Calculated properties

Within RPBE//rev-vdW-DF2, the surface reaction RuF5(ads) + AlH3(ads) → AlH3F(ads) + RuF4(ads) on Ru(0001) is found to have an energy barrier measured from the isolated adsorbed reactants of 0.32 eV.
Within transition-state theory on r²SCAN+rVV10, the reaction GaMe3 → GaMe2* + Me* (GaMe3 = trimethylgallium) at a full inhibitor layer of butanethiol (bound by BuSH → C4H9S* + ½ H2; 5.9 per nm²) on clean Mo(110) surface (1.54 nm² surface unit cell, gas-phase pressure of 10 Pa) (remark: not checked against measurements; a higher saddle may lie on the way; from a constrained structure, not a true saddle; the inhibitors move aside, over an unknown barrier; the product can fall back, so it assumes a further step that takes 1 s; the top may be a constrained point on the way into the layer; with estimated vibrations) is found to have a log10 of the site-normalized net reaction rate in s⁻¹ at 150 °C, with competing channels neglected of -28.2, a log10 of the site-normalized net reaction rate in s⁻¹ at 250 °C, with competing channels neglected of -25.5 and a log10 of the site-normalized net reaction rate in s⁻¹ at 350 °C, with competing channels neglected of -23.7.
Within rev-vdW-DF2//r²SCAN+rVV10, an inhibitor layer of butyl(dimethylamino)dimethylsilane (bound by SiMe2(nBu)(NMe2) + H* → SiC6H15* + C2H7N) on amorphous HfO2 with 6.7 OH per nm² (1.19 nm² cell) (remark: r2SCAN+rVV10 missed its lab check on layers' densities and losses; one patch of a glass that a learned potential made) is found to have a saturation packing density, limited by available sites or by a loss of over 0.7 eV in energy gain relative to the first molecule of 2.5 molecules per nm².
The reaction Si-H* + Hf(MeCp)2Me(OMe) → Si-Hf(MeCp)2Me* + MeOH (Hf(MeCp)2Me(OMe) = methoxo(methyl)bis(methylcyclopentadienyl)hafnium) on Si(100)-2×1:H, with a single H on every dimer atom (1.18 nm² surface unit cell, gas-phase pressure of 10 Pa) was studied in transition-state theory on HSE06-D3(BJ)//r²SCAN+rVV10 (remark: r2SCAN+rVV10 missed its lab check on sticking probabilities; a lower path may exist; the saddle may be that of another motion; with estimated vibrations), where its base-10 logarithm of the unimolecular rate constant from the adsorbed state in s⁻¹ at 250 °C equals -1.1.
An In atom (neighbours O at 2.08, 2.15, 2.19, 2.24 and 2.30 Å; nearest metal Zn at 3.08 Å; 2.65 Å from the defect) at interstitial H (charge +1; as a hydroxyl; nearest metals Zn at 2.4 Å, In at 2.6 Å, In at 2.7 Å, Zn at 2.9 Å and Zn at 3.0 Å) in non-crystalline InGaZnO4 formed by cooling at 3 kelvin per picosecond was studied in r²SCAN ΔSCF (remark: not checked against measurements; a learned potential made the glass; without the cell's charged background, about 0.2 eV higher per unit of positive charge), where its In 3d binding energy relative to the average for indium in the defect-free film equals 0.48 eV.
Within optB88-vdW//rev-vdW-DF2, HCN/NbSi2(10-12) (Si-terminated) (remark: the same calculation in rev-vdW-DF2 missed its lab check) is found to have an Ead (negative = bound) of -2.12 eV and a ΔEf (vs. CH4(g), NH3(g), H2(g)) of 0.97 eV.
A C atom (bonded to 2 H, and to O and Si of the surface) of intact adsorbed CH2 on α-cristobalite SiO2(101) with 4.9 single silanols per nm² (coverage 0.61 per nm²) was studied in r²SCAN ΔSCF on r²SCAN+rVV10 geometries (remark: not checked against measurements; at best metastable, as a reacted form is lower), where its C 1s chemical shift referenced to the carbon atom bonded to 4 H in the free CH4 molecule equals 0.48 eV, its initial-state part of BE(C 1s) − BE(1s of C bonded to 4 H in CH4 gas) equals 2.19 eV and its C 1s core-level shift minus its initial-state part, relative to C bonded to 4 H in gas-phase CH4 equals -1.71 eV.
Au at an interstitial site (Au_i) in alpha-Al2O3 was studied in G0W0@r²SCAN + r²SCAN relaxation energies (remark: a lower state may be missing; spin-orbit coupling matters here, and is left out; less sure for a partly filled d or f shell; an unsure finite-size correction; the carriers may be the host's own; a charge may not be stable; the host's gap may be too narrow; the guest may have taken a host atom's site; not converged with the cell's size; not checked against measurements), where its transition level ε(+5/+4) measured from the VBM equals 0.95 eV.
Cl substituting for Al at the coincidence interface of Al3Sc(111) with N-terminated WC-type TaN(0001) (most stable solute position, Γ = 1/0.87 atoms/nm², 1:4 interface supercell, twisted by 0°, TaN lattice strained -1.6% and -1.6%) was studied in r2SCAN meta-GGA (remark: an idealized interface, with no sites tried inside the TaN), where its nearest Al neighbour distance from the Cl solute equals 2.47 Å, its nearest Sc neighbour distance from the Cl solute equals 2.47 Å, its nearest N neighbour distance from the Cl solute equals 2.71 Å, its Bader charge of the Cl solute equals -1.03 e and its Voronoi cell volume of the Cl solute equals 15.4 Å^3.
a 5-layer stack of WS2 in AbA BcB CaC BcB CaC stacking (sites lettered from the bottom, anions in capitals) was studied in rev-vdW-DF2 with spin-orbit coupling (remark: not checked against measurements), where its average electrostatic potential at the atoms of layer 2 relative to those of layer 1 (layers numbered from the bottom) equals -51.7 mV, its average electrostatic potential at the atoms of layer 3 relative to those of layer 2 (layers numbered from the bottom) equals -59.7 mV, its average electrostatic potential at the atoms of layer 4 relative to those of layer 3 (layers numbered from the bottom) equals 59.1 mV and its average electrostatic potential at the atoms of layer 5 relative to those of layer 4 (layers numbered from the bottom) equals -67.9 mV.
Within r²SCAN with HSE06 band edges, B at an interstitial site (B_i) in ZrHfO4 in No. 2 (ordered alloy) (remark: a lower state may be missing; the host's gap may be too narrow) is found to have a transition level ε(+3/+1) measured from the VBM of 3.76 eV and a transition level ε(+3/+1) measured down from the CBM of 1.62 eV.
Within r²SCAN+rVV10, EtSH adsorbed on bare TiN(111), ending in Ti (intact molecule, surface coverage 1.08 nm^-2) (remark: this method missed its lab check; the slab's magnetism is unchecked; the slab's magnetism is probably much exaggerated; at best metastable, as a reacted form is lower in r2SCAN+rVV10) is found to have an energy of adsorption, negative when adsorption is favorable of -1.98 eV.
Within a collision-limit estimate on ωB97M-V//PBE0-D3(BJ), the gas-phase reaction InMe2(OH) → InMe2 + OH (remark: not checked against measurements) is found to have a log10 of an upper bound on the high-pressure rate constant in s⁻¹ at 200 °C of -25.3, a log10 of an upper bound on the high-pressure rate constant in s⁻¹ at 300 °C of -17.8 and a log10 of an upper bound on the high-pressure rate constant in s⁻¹ at 400 °C of -12.5.
gaseous CoF2 (name: cobalt difluoride) was studied in ωB97M-V without VV10//ωB97X-D3(BJ), where its dipole moment μ equals 0.00 D.
Within transition-state theory on r²SCAN+rVV10, bis(cyclopentadienyl)dimethylhafnium adsorbed on a full inhibitor layer of butylphosphonic acid (bound by BuPO3H2 → PC4H10O3* + ½ H2; 5.4 per nm²) on clean W(110) surface (1.48 nm² surface unit cell, gas-phase pressure of 10 Pa) (remark: not checked against measurements; with estimated vibrations) is found to have a log10 of the equilibrium site occupancy (fraction of sites) by the intact molecule at 250 °C, neglecting reactions of -8.9.